Calculated properties

Y7TiGeW7O32 [P1] / r2SCAN+U / E_f: -2.86 eV/atom
Sc11ThN12 [C2/m] / DFT-r2SCAN / calculated density: 5.17 g/cc / formation energy with respect to competing phases: 54 meV/atom / energy of cohesion: 6.58 eV/atom / total density of states (TDOS) at EF: 0.09 per eV per atom
PdPtZnPb [Cmcm] / a learned potential, on a structure that the potential relaxed and DFT didn't / MLIP-relaxed volume (no DFT relaxation): 17.08 Å^3/atom / ΔEf with both energy and relaxation from an ML potential instead of DFT: -0.379 eV/atom / machine-learned force field energy above the hull of competing phases (MLFF-optimised geometry, not optimised by DFT): 85 meV/atom
Ca4Si3B18 [I-4m2] / DFT-r2SCAN / average volume per atom: 11.7 Å^3/atom